Formula	Case	Functional	Remark	Result
a-SiO2 with OH coverage of 4.1 nm⁻²	N atom (bonded to 2 C and Al, and to Si of the surface) of intact adsorbed Al(NMe2)3, surface concentration Γ = 0.69 nm⁻²	r2SCAN on r2SCAN+rVV10 geometries	one small patch, and a learned potential made the glass; the surface is metastable, as it has a lower form; at best metastable, as a reacted form is lower	Bader charge on N in the ground state -1.51 e; Bader charge of N with the core hole (hole charge included) -1.33 e; adsorbate's uptake of Bader electrons in response to core ionisation (overstates the charge transfer) 0.16
wurtzite gallium nitride	vacancy-B pair (V_Ga–B_Ga), q = -3	r²SCAN	-	Bader charge of one N atom 3.5 Å from the defect center -1.59 e; mean Bader charge on 3 Ga atoms at 4.1 Å from the defect centre 1.59 e; mean Bader charge on 2 Ga atoms at 4.2 Å from the defect centre 1.60 e
bare AlN(10-10)	surface N atom (bonded to H and 3 Al; level with the adsorbate-free surface's top heavy atom) beside reacted HCOOH (split into CHO2 (on Al) and H (on N)), coverage 1.08 per nm²	r2SCAN on r2SCAN+rVV10 geometries	other products may be lower	Bader charge on N in the ground state -2.04 e; Bader charge of N with the core hole (hole charge included) -1.61 e
NH2/NH-terminated β-Si3N4(0001) with 6.0 NH2 nm⁻² and 6.0 NH nm⁻²	surface N atom (bonded to Si, and to Mo of the adsorbate; accepting an H bond from N; level with the adsorbate-free surface's top heavy atom) beside the adsorbed product of the step N-MoF5* + N2H4 → N-MoF4(NHNH2)* + HF (earlier: MoF6 binds at N-H and loses F as HF), surface concentration Γ = 0.67 nm⁻²	r2SCAN on r2SCAN+rVV10 geometries	the product may have lower forms	Bader charge on N in the ground state -1.48 e; Bader charge of N with the core hole (hole charge included) -1.26 e